Calculated properties

Formula & Space group & Theory & Result \\
\hline
ordered LuSBr0.5I0.5 & Pmm2 & MACE-MPA-0+D3(BJ) (machine-learned potential) & enthalpy of formation -2.1 eV atom⁻¹ \\
ordered Sr0.5Ca0.5Ag2S2 & C2/m & DFT-HSE06 & enthalpy of formation -1.0 eV atom⁻¹ \\
ordered Sc2Zr0.5Ti0.5In3 & I4/mmm & WC & magnetic moment per atom 0.0 μB/atom \\
Mg3Zn3GeO8 & C2/m & AM05 & computed VBM–CBM gap 2.1 eV \\